Computed values

When alpha-SnO is calculated with vdW-DF-C09, the E_f is -1.42 eV atom⁻¹. Measurements on SnO (P4/nmm) find a formation enthalpy of -285.8 kJ/mol (298 K).
When a Ta_Zr center (site 1 of 2) in ZrSiC2 (P3m1, No. 156) (1/8 substitution) is calculated with MACE-MPA-0 (machine-learned potential), the substitution energy E_sub is -1.05 eV.